| formula | case | functional | remark | Hf 4f7/2 binding energy (referenced to the vacuum level of the adsorbate-free surface, calibrated to one measured line) [eV] |
|---|---|---|---|---|
| hydroxylated ($\bar{1}$11) surface of monoclinic HfO$_{2}$ with 2.3 terminal and 2.3 bridging OH groups per nm² | surface Hf atom (bonded to 6 O, and to Se of the adsorbate; 1.8 Å below the adsorbate-free surface's top heavy atom) beside intact adsorbed H2Se, 0.76 nm⁻² coverage | HSE06 ΔSCF on r²SCAN+rVV10 geometries | its lab check passed, but had no case like this; its calibration, in a metal, may not carry over; at best metastable, as a reacted form is lower; less sure for a transition metal in a compound | 21.45 |